| compound | space group | functional | valence-band separation Ev1 − Ev2 within the VBM spin channel [eV] |
|---|---|---|---|
| tetragonal GdCu2ScO2Se2 | P4mm, no. 99 | r2SCAN | 0.00 |